Calculated properties

hcp Ru (20-21)[1-210] symmetrical tilt grain boundary containing Sn, on Ru sites, solute coverage 1.39 atoms/nm² by r2SCAN + Landauer transport (remark: this method missed its lab check on pure metals' clean boundaries; may not be converged) → change in specific resistance relative to the clean grain boundary 0.103 fΩ m², AR 0.569 fΩ m², R̄ 46.1 %, G/A (Landauer) 0.8096 ×10¹⁵ S/m²
Ag at the Σ5 (001) twist grain boundary in fcc Rh, substituting for Rh, 1.38 solute atoms per nm² by PBEsol + Landauer transport (remark: the same calculation in r2SCAN missed its lab check on pure metals' clean boundaries; may not be converged) → change in specific resistance relative to the clean grain boundary 0.038 fΩ m², AR 0.459 fΩ m², R̄ 52.1 %, G/A (Landauer) 1.134 ×10¹⁵ S/m²
Zn-doped Σ5 (001) twist grain boundary of bcc Mo, on Mo sites, solute coverage 1.01 atoms/nm² by PBEsol + Landauer transport (remark: the same calculation in r2SCAN missed its lab check on pure metals' clean boundaries; may not be converged) → change in specific resistance relative to the clean grain boundary 0.010 fΩ m², AR 1.08 fΩ m², R̄ 57.9 %, G/A (Landauer) 0.5352 ×10¹⁵ S/m²
Cl at the Σ19 (331)[1-10] symmetric tilt CSL boundary in fcc Cu, on Cu sites, solute coverage 0.9 atoms/nm² by r2SCAN + Landauer transport (remark: this method missed its lab check on pure metals' clean boundaries; may not be converged) → change in specific resistance relative to the clean grain boundary 0.122 fΩ m², AR 0.376 fΩ m², R̄ 30.3 %, G/A (Landauer) 0.8057 ×10¹⁵ S/m²